| Crystal | Symmetry | Case | Functional | Remark | Result |
|---|---|---|---|---|---|
| LuNi4P2 | P42/mnm, no. 136 | structure optimized with r2SCAN | LAK + Boltzmann transport with a constant relaxation time | the same calculation in r2SCAN missed its lab check on Hall coefficients for a constant mean free path | ordinary RH at 295 K (H ∥ a, low-field limit, negative if electron-like) 3.63 ×10⁻¹⁰ m³/C; ordinary Hall coefficient R0 in the low-field limit (T = 295 K, H ∥ c, negative for electrons) 9.19 ×10⁻¹⁰ m³/C; direction-averaged initial slope dρ_H/dB of the ordinary Hall resistivity at 295 K (negative if electron-like) 5.48 ×10⁻¹⁰ m³/C |
| CH3C(O)CHC(CH2)O adsorbed on B-precovered Rh(111) with 23.5 B atoms per nm² | - | in-plane cell area 1.57 nm² | optB88-vdW//rev-vdW-DF2 | the same calculation in rev-vdW-DF2 missed its lab check on clean surfaces; the surface itself rearranges; the layer has a lower arrangement that the search missed; the search may have missed a lower arrangement of the layer; the clean surface's cell may differ in width | adsorption energy difference from the bare surface (positive if weaker) -1.97 eV |
| an O vacancy with added Cl near the interface of orthorhombic Hf0.5Zr0.5O2(100) on amorphous SiO2 | - | 0.3 Å into the orthorhombic Hf0.5Zr0.5O2 from interface 1 | DFT-HSE06 | one site in one model | net spin moment of the cell at charge +2 1 Bohr magnetons; nearest-neighbor distance of the Cl atom, to Hf, charge state +2 2.599 Å; IAO partial charge on Cl (charge state +2) -0.07 e; Hirshfeld spin moment of the O atom carrying the most spin, charge state +2 0.43 Bohr magnetons |
| beta-silicon nitride | P63/m, no. 176 | phosphorus substituting for silicon (P_Si), total magnetization (μB): 0 for q = +1, 1 for q = 0 | DD-r2SCAN | one charge is never the lowest (negative U) | ΔQ (+1/0) 2.02 amu^½ Å; peak atomic displacement for the +1/0 charge-state pair 0.24 Å |
| an extra Y atom in amorphous Si4O5N2 | - | charge +1, Fermi level at mid-gap, mean over cells' lowest sites | DD-PBE0 on r2SCAN geometries | not checked against measurements; a learned potential made the glass | solution energy relative to a free Y atom -6.16 eV |
| reaction CClBr3(g) + e⁻ → CClBr2(g) + Br⁻(g) | - | - | PBE0-D3(BJ)//ωB97X-D3(BJ) | not checked against measurements | thermochemical threshold Eth(0 K) -1.11 eV |
| bare Cu(111) | - | reaction [C2H5O]* + Hf(NEtMe)4 → NEtMe* + [C2H5O]Hf(NEtMe)3 (Hf(NEtMe)4 = tetrakis(ethylmethylamido)hafnium) at a full inhibitor layer of ethanol (bound by EtOH → C2H5O* + ½ H2; 4.7 per nm²), less one molecule per cell,, 1.48 nm² cell, gas at 10 Pa | transition-state theory on optB88-vdW//r2SCAN+rVV10 | not checked against measurements; with estimated vibrations | log10(net TOF / s⁻¹) at 150 °C, without competing reactions -3.9; log10(net TOF / s⁻¹) at 250 °C, without competing reactions -4.0; log10(net TOF / s⁻¹) at 350 °C, without competing reactions -4.0 |
| trimolybdenum silicide | Pm-3n, no. 223 | substitutional Cl (Cl_Mo) in the off-centre configuration | RPBE | not checked against measurements | relative formation energy of Cl (most stable site = 0) under extreme Mo-rich conditions, at which a native defect forms at no energy cost 1.15 eV; relative formation energy of Cl (most stable site = 0) under extreme Si-rich conditions, at which a native defect forms at no energy cost 0.00 eV; formation energy relative to the most stable Cl site, at the midpoint of the chemical potential range 0.00 eV |
| the gas-phase dissociative ionization e⁻ + ScH(NHMe)2 → Sc(NHMe)2⁺ + H + 2 e⁻ | - | - | CCSD(T)//ωB97X-D3(BJ) | not checked against measurements | thermochemical threshold Eth(0 K) 8.78 eV |
| perovskite CaTiO3 with 3 Hf for Ti in 8 formula units | - | one quasi-random cell, stress-free, space group P1, pseudocubic axes a ≤ b ≤ c | DFT-PBEsol | not checked against measurements; the cell is polar, so this may be a frozen ferroelectric's response; includes local shifts around the defects | ionic polarization calculated from formal charges 6.4 μC cm⁻² |
| clean GaN(10-10) | - | etch step NF3(g) → 3 F (each on 1 Ga) + N (on 1 N), which frees N2 (NF3 breaking its N-F bond), simulation cell of 0.99 nm² | rev-vdW-DF2//r2SCAN+rVV10 | not checked against measurements | pre-reaction adsorption energy (negative = favorable) -0.28 eV; E_rxn (product minus isolated reactants) -7.63 eV |
| metal-insulator-metal stack of monoclinic (010) HfO2 with (001) TiN electrodes | - | added O atom (bonded to 2 Hf at 2.02 to 2.10 Å and 1 Ti at 2.07 Å; 2.1 Å into the monoclinic HfO2(010) from the electrode's outer plane) at interstitial O (2.1 Å into the monoclinic HfO2(010) from the electrode's outer plane) in a stack | r2SCAN ΔSCF | atoms' shifts narrowly missed their lab check; one small model of the interface; the stack has a lower, rebuilt form; includes a wider rearrangement of the stack; atoms move off their sites; the oxide's binding energies are probably too high | EB(O 1s) relative to EF, calibrated to one measured peak 530.57 eV |
| 4H-silicon carbide | P63mc, no. 186 | gold interstitial (Au_i) | r2SCAN with HSE06 band edges | a lower state may be missing; a charge may not be stable; the guest may have taken a host atom's site | maximum stable charge state 3 e |
| free-standing (01-12)-cut membrane of corundum-structured Al2O3 (R-3c) comprising 8 cationic layers | - | orientation given for a 4.8 × 4.8 × 13.0 Å bulk cell, each surface carrying 1 adsorbed HCl per 24 Å² | one-shot HSE06 on r2SCAN+rVV10 orbitals and geometries | this method missed its lab check; sensitive to the arrangement of H; the k-mesh can miss a band edge | average bulk-referenced IP of the two surfaces 9.92 eV |
| dried amorphous SiO2 substrate with exposed, strained silicon sites and 1.4 × 10¹⁴ free OH groups per cm² | - | C atom (in C9H17N2Zr; bonded to 3 H and N; one of 4 alike) of reacted ZrCp(NMe2)3 (split into C9H17N2Zr (on O) and C2H6N (on Si)), surface coverage 0.69 nm⁻² | r2SCAN on r2SCAN+rVV10 geometries | one small patch, and a learned potential made the glass; the surface is metastable, as it has a lower form; other products may be lower | ground-state partial charge on C from Bader analysis 0.37 e; Bader charge on core-ionised C, counting the hole's positive charge -0.78 e; increase in the adsorbate's Bader electron population with the core hole (an overestimate of the charge transfer) 0.07; difference between the highest and lowest initial-state C 1s shifts of like atoms 0.22 eV |
| an isolated pair of neutral Li and K atoms | - | lowest electronic state found, head-on collision, by centre-of-mass energy | scalar-relativistic Hartree-Fock | not checked against measurements | distance of closest approach r0 at E = 1000 eV 0.2443 Å; distance of closest approach r0 at E = 3000 eV 0.1284 Å |